Computed values

Crystal; Space group; System; Theory; Remark; Result
trigonal SnGa5KAsP5; P3m1; temperature: 300, mass of: As, mass: 31.0; Boltzmann equation in the hybrid HSE06, with As's mass set to 31; -; "mean lattice thermal conductivity at 300 K by the Boltzmann equation in HSE06, with one element's mass changed 12.61 W/(m K); lattice thermal conductivity in its best direction at 300 K by the Boltzmann equation in HSE06, with one element's mass changed 17.71 W/(m K); lattice thermal conductivity in its worst direction at 300 K by the Boltzmann equation in HSE06, with one element's mass changed 2.43 W/(m K); ratio of the best direction's lattice thermal conductivity to the worst's at 300 K by the Boltzmann equation in HSE06, with one element's mass changed 7.29; mean lattice thermal conductivity with one isotope of each element at 300 K by the Boltzmann equation in HSE06, with one element's mass changed 13.37 W/(m K); mean width of the phonons, as a share of their frequency, at 300 K by the Boltzmann equation in HSE06, with one element's mass changed 0.63 %"
NbBO4; I41/amd; temperature: 300, mass of: Nb, mass: 180.9; Boltzmann equation in the hybrid HSE06, with Nb's mass set to 180.9; -; "mean lattice thermal conductivity at 300 K by the Boltzmann equation in HSE06, with one element's mass changed 38.45 W/(m K); lattice thermal conductivity in its best direction at 300 K by the Boltzmann equation in HSE06, with one element's mass changed 45.68 W/(m K); lattice thermal conductivity in its worst direction at 300 K by the Boltzmann equation in HSE06, with one element's mass changed 34.83 W/(m K); ratio of the best direction's lattice thermal conductivity to the worst's at 300 K by the Boltzmann equation in HSE06, with one element's mass changed 1.31; mean lattice thermal conductivity with one isotope of each element at 300 K by the Boltzmann equation in HSE06, with one element's mass changed 38.60 W/(m K); mean width of the phonons, as a share of their frequency, at 300 K by the Boltzmann equation in HSE06, with one element's mass changed 0.64 %"
tetragonal ZnGeN2; I-42d; temperature: 300, mass of: Zn, mass: 40.0; Boltzmann equation in the hybrid HSE06, with Zn's mass set to 40; -; "mean lattice thermal conductivity at 300 K by the Boltzmann equation in HSE06, with one element's mass changed 78.98 W/(m K); lattice thermal conductivity in its best direction at 300 K by the Boltzmann equation in HSE06, with one element's mass changed 88.78 W/(m K); lattice thermal conductivity in its worst direction at 300 K by the Boltzmann equation in HSE06, with one element's mass changed 74.08 W/(m K); ratio of the best direction's lattice thermal conductivity to the worst's at 300 K by the Boltzmann equation in HSE06, with one element's mass changed 1.20; mean lattice thermal conductivity with one isotope of each element at 300 K by the Boltzmann equation in HSE06, with one element's mass changed 86.80 W/(m K); mean width of the phonons, as a share of their frequency, at 300 K by the Boltzmann equation in HSE06, with one element's mass changed 0.62 %"
tetragonal ZnMgS2; I-42d; temperature: 300, mass of: Zn, mass: 24.3; Boltzmann equation in the hybrid HSE06, with Zn's mass set to 24.3; -; "mean lattice thermal conductivity at 300 K by the Boltzmann equation in HSE06, with one element's mass changed 31.78 W/(m K); lattice thermal conductivity in its best direction at 300 K by the Boltzmann equation in HSE06, with one element's mass changed 32.48 W/(m K); lattice thermal conductivity in its worst direction at 300 K by the Boltzmann equation in HSE06, with one element's mass changed 31.43 W/(m K); ratio of the best direction's lattice thermal conductivity to the worst's at 300 K by the Boltzmann equation in HSE06, with one element's mass changed 1.03; mean lattice thermal conductivity with one isotope of each element at 300 K by the Boltzmann equation in HSE06, with one element's mass changed 33.24 W/(m K); mean width of the phonons, as a share of their frequency, at 300 K by the Boltzmann equation in HSE06, with one element's mass changed 0.65 %"
MgZnO2; R-3m; temperature: 300, mass of: Zn, mass: 24.3; Boltzmann equation in the hybrid HSE06, with Zn's mass set to 24.3; -; "mean lattice thermal conductivity at 300 K by the Boltzmann equation in HSE06, with one element's mass changed 20.50 W/(m K); lattice thermal conductivity in its best direction at 300 K by the Boltzmann equation in HSE06, with one element's mass changed 21.11 W/(m K); lattice thermal conductivity in its worst direction at 300 K by the Boltzmann equation in HSE06, with one element's mass changed 19.28 W/(m K); ratio of the best direction's lattice thermal conductivity to the worst's at 300 K by the Boltzmann equation in HSE06, with one element's mass changed 1.09; mean lattice thermal conductivity with one isotope of each element at 300 K by the Boltzmann equation in HSE06, with one element's mass changed 21.28 W/(m K); mean width of the phonons, as a share of their frequency, at 300 K by the Boltzmann equation in HSE06, with one element's mass changed 1.85 %"
hexagonal MoWN4; P-6m2; temperature: 300, grain: 20, mass of: W, mass: 88.9; Boltzmann equation in the hybrid HSE06, with W's mass set to 88.9; -; "mean lattice thermal conductivity at 300 K by the Boltzmann equation in HSE06, with one element's mass changed 168.68 W/(m K); lattice thermal conductivity in its best direction at 300 K by the Boltzmann equation in HSE06, with one element's mass changed 169.96 W/(m K); lattice thermal conductivity in its worst direction at 300 K by the Boltzmann equation in HSE06, with one element's mass changed 168.04 W/(m K); ratio of the best direction's lattice thermal conductivity to the worst's at 300 K by the Boltzmann equation in HSE06, with one element's mass changed 1.01; mean lattice thermal conductivity with one isotope of each element at 300 K by the Boltzmann equation in HSE06, with one element's mass changed 216.47 W/(m K); mean width of the phonons, as a share of their frequency, at 300 K by the Boltzmann equation in HSE06, with one element's mass changed 0.20 %"
monoclinic GeSi2N4; P21/m; temperature: 300, mass of: Ge, mass: 28.1; Boltzmann equation in the hybrid HSE06, with Ge's mass set to 28.1; -; "mean lattice thermal conductivity at 300 K by the Boltzmann equation in HSE06, with one element's mass changed 135.88 W/(m K); lattice thermal conductivity in its best direction at 300 K by the Boltzmann equation in HSE06, with one element's mass changed 219.91 W/(m K); lattice thermal conductivity in its worst direction at 300 K by the Boltzmann equation in HSE06, with one element's mass changed 85.15 W/(m K); ratio of the best direction's lattice thermal conductivity to the worst's at 300 K by the Boltzmann equation in HSE06, with one element's mass changed 2.58; mean lattice thermal conductivity with one isotope of each element at 300 K by the Boltzmann equation in HSE06, with one element's mass changed 143.94 W/(m K); mean width of the phonons, as a share of their frequency, at 300 K by the Boltzmann equation in HSE06, with one element's mass changed 0.20 %"
antifluorite Li2Te; Fm-3m; temperature: 300, grain: 20, mass of: Te, mass: 32.1; Boltzmann equation in the hybrid HSE06, with Te's mass set to 32.1; -; "mean lattice thermal conductivity at 300 K by the Boltzmann equation in HSE06, with one element's mass changed 8.71 W/(m K); lattice thermal conductivity in its best direction at 300 K by the Boltzmann equation in HSE06, with one element's mass changed 8.71 W/(m K); lattice thermal conductivity in its worst direction at 300 K by the Boltzmann equation in HSE06, with one element's mass changed 8.71 W/(m K); ratio of the best direction's lattice thermal conductivity to the worst's at 300 K by the Boltzmann equation in HSE06, with one element's mass changed 1.00; mean lattice thermal conductivity with one isotope of each element at 300 K by the Boltzmann equation in HSE06, with one element's mass changed 8.94 W/(m K); mean width of the phonons, as a share of their frequency, at 300 K by the Boltzmann equation in HSE06, with one element's mass changed 1.81 %"
monoclinic Hf4PbSr3Ge4O20; P2; temperature: 300, mass of: Pb, mass: 137.3; Boltzmann equation in the hybrid HSE06, with Pb's mass set to 137.3; -; "mean lattice thermal conductivity at 300 K by the Boltzmann equation in HSE06, with one element's mass changed 1.63 W/(m K); mean lattice thermal conductivity with one isotope of each element at 300 K by the Boltzmann equation in HSE06, with one element's mass changed 1.63 W/(m K); mean width of the phonons, as a share of their frequency, at 300 K by the Boltzmann equation in HSE06, with one element's mass changed 3.97 %; share of the lattice thermal conductivity that is tunnelling between modes at 300 K by the Boltzmann equation in HSE06, with one element's mass changed 34.33 %; share of the heat-carrying phonons' scattering that is by four-phonon collisions at 300 K by the Boltzmann equation in HSE06, with one element's mass changed 14.5 %; free path beyond which half of the heat is carried at 300 K by the Boltzmann equation in HSE06, with one element's mass changed 4.5 nm"
Be4SeS3; P-43m; temperature: 300, mass of: Se, mass: 32.1; Boltzmann equation in the hybrid HSE06, with Se's mass set to 32.1; -; "mean lattice thermal conductivity at 300 K by the Boltzmann equation in HSE06, with one element's mass changed 128.34 W/(m K); lattice thermal conductivity in its best direction at 300 K by the Boltzmann equation in HSE06, with one element's mass changed 128.34 W/(m K); lattice thermal conductivity in its worst direction at 300 K by the Boltzmann equation in HSE06, with one element's mass changed 128.34 W/(m K); ratio of the best direction's lattice thermal conductivity to the worst's at 300 K by the Boltzmann equation in HSE06, with one element's mass changed 1.00; mean lattice thermal conductivity with one isotope of each element at 300 K by the Boltzmann equation in HSE06, with one element's mass changed 141.55 W/(m K); mean width of the phonons, as a share of their frequency, at 300 K by the Boltzmann equation in HSE06, with one element's mass changed 0.32 %"
rock-salt NiO; -; temperature: 300, mass of: O, mass: 4.0; Boltzmann equation in the hybrid HSE06, with O's mass set to 4; without scattering by spins; "mean lattice thermal conductivity at 300 K by the Boltzmann equation in HSE06, with one element's mass changed 84.98 W/(m K); lattice thermal conductivity in its best direction at 300 K by the Boltzmann equation in HSE06, with one element's mass changed 84.98 W/(m K); lattice thermal conductivity in its worst direction at 300 K by the Boltzmann equation in HSE06, with one element's mass changed 84.98 W/(m K); ratio of the best direction's lattice thermal conductivity to the worst's at 300 K by the Boltzmann equation in HSE06, with one element's mass changed 1.00; mean lattice thermal conductivity with one isotope of each element at 300 K by the Boltzmann equation in HSE06, with one element's mass changed 115.56 W/(m K); lattice thermal conductivity along a at 300 K by the Boltzmann equation in HSE06, with one element's mass changed 84.98 W/(m K)"
CaCuPt2O6; Cmmm; temperature: 300, mass of: Ca, mass: 209.0; Boltzmann equation in the hybrid HSE06, with Ca's mass set to 209; without scattering by spins; "mean lattice thermal conductivity at 300 K by the Boltzmann equation in HSE06, with one element's mass changed 36.05 W/(m K); lattice thermal conductivity in its best direction at 300 K by the Boltzmann equation in HSE06, with one element's mass changed 55.91 W/(m K); lattice thermal conductivity in its worst direction at 300 K by the Boltzmann equation in HSE06, with one element's mass changed 23.63 W/(m K); ratio of the best direction's lattice thermal conductivity to the worst's at 300 K by the Boltzmann equation in HSE06, with one element's mass changed 2.37; mean lattice thermal conductivity with one isotope of each element at 300 K by the Boltzmann equation in HSE06, with one element's mass changed 37.59 W/(m K); lattice thermal conductivity along a at 300 K by the Boltzmann equation in HSE06, with one element's mass changed 28.59 W/(m K)"